Calculated properties

Q: What does r2SCAN+rVV10 give for Ba5GeSb2 [Pnma]?
A: The average electron effective mass is 0.83 m0.

Task: estimate the DFT (r2SCAN) result for Rb3WH7 (rubidium tungsten hydride) [Fmm2].
Answer: average electron effective mass 2.00 m0

Task: estimate the r2SCAN+U result for pyrochlore Y2Mn2O7.
Answer: average electron effective mass 1.00 m0

Task: estimate the DFT (r2SCAN) result for Li2Sn(OH)6·2H2O [P2_1/c].
Answer: average electron effective mass 0.52 m0